Simulation summary

DFT-PBEsol predicts that a (010)-oriented film of HCdOF (roughly 11 angstroms thick, using the ordered phase's crystallographic axes, outermost fluorine atoms replaced by bromine) has a height difference Δz between the highest and lowest atoms of 11.38 Å and a separation between a replacement atom and the closest atom in the rest of the thin film of 2.221 Å.